First-principles data

Fe<sub>3</sub>Ir (Fm-3m), neutral Fe-on-Ir antisite defect (FeIr), 32-atom simulation cell
functional: r2SCAN
DOS near E<sub>F</sub> (about ±0.4 eV): 0.499 states/eV per atom
spin polarisation in the vicinity of the Fermi level: -33.31 %
net spin magnetisation per cell: 77.38 Bohr magnetons
largest atomic spin magnetic moment: 3.064 Bohr magnetons

CoRhNi<sub>4</sub>Al<sub>8</sub> (P2/m)
functional: PET-OMat-S (machine-learned potential)
formation energy per atom: -0.67 eV/atom

SrMg3Cu (P21/m), neutral Cu vacancy, 60-atom cell, from the pure elements
functional: r2SCAN
defect formation energy: 0.49 eV

TiHfTaSe<sub>6</sub> (P3m1), neutral missing Se atom (VSe) (site 4 of 6), 36-atom cell, μ<sub>i</sub> = μ<sub>i</sub>(pure element)
functional: r2SCAN-L
remark: doubtful: it includes the strain energy of another functional's geometry
defect formation energy: 2.37 eV

NiTaO4 (I41md), (110) surface, 11.6 Å film
functional: r2SCAN
EA: 7.13 eV

Nb<sub>2</sub>MoAlC<sub>2</sub> (P3m1), neutral Mo-on-Al antisite defect (MoAl) (next to 6 Al, 3 Mo and 3 Nb), 48-atom cell, μ<sub>i</sub> = μ<sub>i</sub>(pure element)
functional: r2SCAN+SOC
remark: doubtful: it includes the strain energy of another functional's geometry
defect formation energy: 1.38 eV

LaRhGe2 (Cmcm), (001) surface, 6.5 Å film
functional: vdW-DF2
electron work function: 3.76 eV

BiSbS<sub>3</sub> (C2/m)
functional: rev-vdW-DF2
cell length a: 14.38 angstrom
unit cell dimension b: 3.867 angstrom
c-axis length: 8.980 angstrom
crystallographic density D<sub>x</sub>: 5.690 g/cm³
mean NN distance: 2.577 angstrom
conventional-cell β: 93.79 degrees

TiPtSi (Pnma), neutral Ti-on-Si antisite defect (TiSi), 24-atom cell, μ<sub>i</sub> = μ<sub>i</sub>(pure element)
functional: SevenNet-l3i5 (machine-learned potential)
defect formation energy: 1.61 eV

RuNi<sub>5</sub> (Pmmn)
functional: PBEsol
remark: without LO-TO splitting
top zone-centre optical mode: 283 cm⁻¹

GaAl<sub>4</sub>P<sub>4</sub>As(010) (Cm), 3.9-Å-thick slab
functional: HSE06
theoretical E<sub>g</sub> (direct): 3.041 eV

Y<sub>3</sub>RhNi(010) (P2<sub>1</sub>/m), 3.9-Å-thick slab
functional: LDA
theoretical bandgap: 0.00 eV

TiMoSi4 (C2/m), (100) surface, 13.5 Å film
functional: rev-vdW-DF2
electron work function: 4.71 eV

BaCuBi(11-20) (P-6m2), 9.3-Å-thick slab
functional: r2SCAN
surface energy σ: 0.64 J/m2

TaMoS<sub>2</sub>Se<sub>2</sub>, two-dimensional structure
functional: HSE06
remark: doubtful
electron work function: 6.07 eV

anatase TiO2 (I41/amd), H substituting for O, 12.5% H
functional: r2SCAN+rVV10
net spin magnetisation per cell: 0.967 Bohr magnetons
largest atomic spin magnetic moment: 0.237 Bohr magnetons

YFeF<sub>6</sub>(001) (Fm-3m), 12.3-Å-thick slab
functional: PBEsol
theoretical bandgap: 0.45 eV

Al2Ga4P5As (P1)
functional: r2SCAN+D3(BJ)-ATM
hole eff. mass (directional harmonic avg.): 0.261 m_e
ΔE<sub>mix</sub> vs. C2 Ga<sub>6</sub>P<sub>5</sub>As and C2 Al<sub>6</sub>P<sub>5</sub>As: 4.653 meV atom⁻¹

UCd<sub>2</sub>O<sub>5</sub> (C2/c), neutral U self-interstitial (U<sub>i</sub>), 32-atom cell, μ<sub>i</sub> = μ<sub>i</sub>(pure element)
functional: HSE06
remark: doubtful: it includes the strain energy of another functional's geometry
defect formation energy: -6.56 eV

Zn3Ga2Si3N8 (Cmm2), Sb substituting for Zn (4-fold site), 1 in 6
functional: r2SCAN
net spin magnetisation per cell: 0.926 Bohr magnetons
largest atomic spin magnetic moment: 0.126 Bohr magnetons

Cr3Si (Pm-3n), Na substituting for Cr, 1 in 24
functional: PBEsol
substitutional energy: 4.77 eV

CaGeSeO<sub>6</sub>(11-20) (P312), 4.9-Å-thick slab
functional: MACE-MPA-0 (machine-learned potential)
surface energy σ: 0.73 J/m2

EuCuSb (P6<sub>3</sub>/mmc)
functional: r2SCAN
remark: doubtful: the average over energy may be far from the value at the Fermi level itself, and can even change the other way
DOS near E<sub>F</sub> (about ±0.4 eV): 2.074 states/eV per atom
spin polarisation in the vicinity of the Fermi level: 97.65 %

BaMg<sub>6</sub>Ag<sub>4</sub> (P-6m2)
functional: r2SCAN+SOC
DOS near E<sub>F</sub> (about ±0.4 eV): 0.514 states/eV per atom